Calculated properties

Calculations on Ca4Zn2N2BiSb (Pm) with MS-B86bl (remark: doubtful: it includes the strain energy of another functional's geometry) yield a mixing energy relative to Ca2ZnNBi and Ca2ZnNSb in the P21/m structure of 1.245 meV atom⁻¹.